We ran DFT-r2SCAN on tetragonal Ba5BiGa2 [I4/mcm, tetragonal] and found that its elastic constant (C11) is 40.3 GPa, its elastic constant (C12) is 15.6 GPa, its elastic constant (C13) is 16.0 GPa, its elastic constant (C33) is 28.3 GPa, its elastic constant (C44) is 16.2 GPa and its elastic constant (C66) is 16.9 GPa. We ran DFT-r2SCAN on tetragonal AlAu3Y2Zn4 [P-4m2, tetragonal] and found that its interband ε2 (3 eV) is 8.7 and its interband ε2 (5 eV) is 6.6. We ran DFT-r2SCAN on orthorhombic GaPtSm [Pnma, orthorhombic] and found that its absorption of a small sphere in water (400 to 700 nm) is 21 μm²/μm³ and its absorption of a small sphere in water (700 to 1350 nm) is 5.6 μm²/μm³. We ran DFT-r2SCAN on monoclinic Mo3W4 [C2/m, monoclinic] and found that its volume is 16 Å³/atom.